DFT results

Crystal	Symmetry	System	Functional	Remark	Result
Dy14In2O23(O2)	P1	-	HSE06 hybrid DFT	4f levels left out	computed smallest direct gap 4.86 eV; computed E_g^SOC 4.76 eV
rubidium gallium oxide RbGa3O5	Pna21	-	derived from the study of a defect (r2SCAN, against HSE06's band edges), and from the study of self-trapping (r2SCAN, with the carrier's self-interaction removed)	-	ΔE for replacing h⁺ with H⁺ -1.63 eV
nickel palladium platinum boride Ni3PdPt6B	Cmcm	(001) face, slab: large	r2SCAN meta-GGA	-	adsorption energy of H2O calculated with the r²SCAN functional -0.46 eV; adsorption energy of NH3 calculated with the r²SCAN functional -1.01 eV; r2SCAN adsorption energy difference (H2O minus NH3) 0.55 eV
ZnInS2Cl	I-4	-	HSE06 hybrid DFT	-	net spin moment 0.00 μB per atom
aluminum vanadium oxide Al3VO6	R-3	(0001) face	r2SCAN+U	-	E_vac − E_VBM 4.69 eV
Cs2Ti2O5	C2/m	(110) surface	r2SCAN+U+rVV10	-	γ_surf 0.57 J/m^2
TiBa2GeO6	Fm-3m	-	HSE06 hybrid DFT	-	computed smallest direct gap 4.24 eV; computed E_g^SOC 4.19 eV; density 6.69 g/cm3; E_compound − E_competing phases 102 meV per atom
zirconium indium boride Zr2InB3	P-3m1	-	r2SCAN meta-GGA	-	density 6.77 g/cm3; E_compound − E_competing phases 66 meV per atom; cohesive energy E_c 6.22 eV per atom; DOS at the Fermi level 0.39 per eV per atom
GeSi4H2	P3m1	-	r2SCAN+D4	-	volume per atom 18.1 Å3/atom
aluminum oxide Al16O3	P3m1	-	r2SCAN+rVV10	-	density 2.81 g/cm3; E_compound − E_competing phases 106 meV per atom; cohesive energy E_c 4.38 eV per atom; DOS at the Fermi level 0.27 per eV per atom
La-Tm-Ru compound La2Tm3Ru2	P-1	(100) face	r2SCAN meta-GGA	-	electron work function 2.64 eV
Ni6Ge2B	P-62m	-	r2SCAN meta-GGA	-	net spin moment 0.00 μB per atom
magnesium cadmium zinc oxide Mg11CdZn12O24	Pm	-	r2SCAN+rVV10	-	heat of formation -2.22 eV per atom
Nb13VAlB30	P-6m2	-	r2SCAN meta-GGA	-	net spin moment 0.00 μB per atom
Pt-Au-Al compound Pt2AuAl	P4/nmm	-	r2SCAN meta-GGA	with spin-orbit coupling	E_compound − E_competing phases 31 meV per atom
Ca8Ba4H21F3(10-10) surface	P321	-	r2SCAN meta-GGA	-	γ_surf 0.47 J/m^2
Ba23AgW7TcO48	F-43m	-	r2SCANh	-	computed electronic band gap 1.68 eV
potassium cadmium telluride K16Cd8Te15	P1	-	r2SCAN+rVV10	-	net spin moment 0.00 μB per atom
Rb3Ca2SbO6	C2/m	element: Ca	r2SCAN, initial state alone	-	mean initial-state Ca 2p3/2 core-level binding energy 341.17 eV; site-to-site spread (max − min) of Ca 2p3/2 binding energies in the initial-state approximation 0.00 eV
lutetium hafnium nitride LuHf2N2	R-3m	(01-15) face	r2SCAN meta-GGA	-	electron work function 3.42 eV
thallium dysprosium sulfide TlDyS2	R-3m	-	r2SCAN+rVV10	-	heat of formation -1.74 eV per atom
NbTe2I2	P-1	H_i center	r2SCAN+rVV10, against HSE06's band edges	-	donor transition level below the conduction band minimum 0.77 eV; acceptor CTL w.r.t. VBM 0.38 eV; depth of the deepest CTL from the closest band edge 0.38 eV
magnesium indium vanadium nitride Mg2InVN4	I-42m	-	r2SCAN+rVV10	-	density 4.41 g/cm3; E_compound − E_competing phases 41 meV per atom; cohesive energy E_c 4.69 eV per atom
WAl	P4/nmm	-	r2SCAN meta-GGA	-	shear modulus μ 124 GPa; Young modulus 308 GPa